formula, system, functional, remark, result
α-Al2O3, "copper on the aluminum site, q = -2", r2SCAN, -, average Bader charge of 3 O atoms 1.9 Å from the defect center -1.61 e; average Bader charge of 3 O atoms 2.5 Å from the defect center -1.66 e; average Bader charge of 3 Al atoms 2.9 Å from the defect center 2.52 e; average Bader charge of 3 O atoms 3.0 Å from the defect center -1.69 e; average Bader charge of 4 Al atoms 3.0 Å from the defect center 2.52 e; Bader charge on a single O atom at 4.2 Å from the defect centre -1.68 e
gas-phase dissociative ionization e⁻ + AsH(NMe2) → As(NMe2)⁺ + H + 2 e⁻, -, ωB97M-V//ωB97X-D3(BJ), not checked against measurements, thermodynamic threshold (T = 0 K) 9.75 eV
gas-phase addition Ta((CH3)3CN)(N(CH3)2)3 + SiH4 → TaH(SiH3NC(CH3)3)(N(CH3)2)3, -, PBE0-D3(BJ)//ωB97X-D3(BJ), not checked against measurements, "Δ‡H at 298 K (singlet PES, referenced to separated reactants) 33.6 kJ mol⁻¹"
IrCl2 adsorbed on IrAl(110) exposing both Al and Ir atoms, -, rev-vdW-DF2, -, sum of net atomic Bader charges over the adsorbate -1.42 e; work function change upon adsorption at one adsorbate per 1.02 nm² 0.10 eV; harmonic ν_max of the adsorbate 320 1/cm